Computed values

PBEsol gives TiTaBi [P4/nmm, no. 129] a calculated band gap of 0.00 eV.
HSE06 predicts that Sr2Y2Ag2SeSTe4 [Amm2] has a calculated band gap of 1.65 eV.
HSE06 predicts that Ba$_2$AuAs [Fm$\bar{3}$m, no. 225] has a calculated band gap of 0.94 eV.
HSE06 predicts that YLu [P$\bar{6}$m2, no. 187] (superlattice period 3 + 3) has a calculated band gap of 0.00 eV.
r²SCAN+rVV10 predicts that VCrN [P31m, no. 157] (superlattice period 1 + 1) has a calculated band gap of 0.00 eV.
evGW@r²SCAN predicts that PNCl$_2$ [Cmc2$_1$, no. 36] has a calculated band gap of 8.36 eV.
r2SCAN gives Ti$_4$Cu$_3$Ni$_3$ [Cmmm, no. 65] (superlattice period 1 + 1) a calculated band gap of 0.00 eV.
TM predicts that MgZnC [P4/mmm, no. 123] (superlattice period 2 + 2) has a calculated band gap of 0.35 eV.
r²SCAN+D3(BJ)-ATM predicts that YLuLa$_6$O$_2$ [Pmma, no. 51] (superlattice period 2 + 2) has a calculated band gap of 0.00 eV.
OFR2 gives Cu$_5$Au$_5$Sn$_2$ [P2, no. 3] (superlattice period 1 + 1) a calculated band gap of 0.00 eV.
HSE06 gives LaCuAuGaGe [Imm2, no. 44] (superlattice period 3 + 3) a calculated band gap of 0.00 eV.
MS-B86bl gives VAgAu [Cm] (1 + 1 superlattice) a calculated band gap of 0.00 eV.